Within r2SCAN, hexagonal ordered W0.5Mo0.5B4 [P-6m2] is found to have a volume of 8.2 Å³/atom.
Within r2SCAN, orthorhombic Cs2AcF5 [Pnma] is found to have a net magnetic moment of 0.00 μB/atom.
The (101) surface of RbReO4 [Pbcn] was studied in r2SCAN+rVV10, where its surface energy equals 0.24 J/m2.
Within r2SCAN+rVV10, the chalcopyrite ZnGeP2 (101) surface [I-42d] is found to have a surface energy of 1.09 J/m2.
Within HSEsol, rhombohedral Mg6Zn7GaTe7Se7 [R3] is found to have a formation energy of -0.89 eV/atom.
Within r2SCAN, the hexagonal ZrVZn4 (21-30) surface [P63mc] is found to have a work function of 4.51 eV.
HfTa2O7 [Cm] was studied in r2SCAN, where its net magnetic moment equals 0.00 μB/atom.
Within r2SCAN, tetragonal Hf2TiOs2Pd2 [I4/mmm] is found to have a bulk modulus of 209 GPa.
trigonal BiAl2O3F3 [P31m] was studied in r2SCAN+rVV10, where its shear modulus equals 48 GPa and its Young's modulus equals 119 GPa.
Within r2SCAN, tetragonal LuScTi4Ni8Pd10 [P4/mmm] is found to have a density of 9.79 g/cm³, an energy above competing phases of 49 meV/atom, a cohesive energy of 5.00 eV/atom and a states at Fermi level of 0.33 per eV per atom.
Within HSEsol, monoclinic Mg6Cd6PbSn11P24 [C2] is found to have a theoretical band gap of 1.59 eV.
orthorhombic Nd2Ni8B2H [Cmm2] was studied in r2SCAN, where its volume equals 11.8 Å³/atom.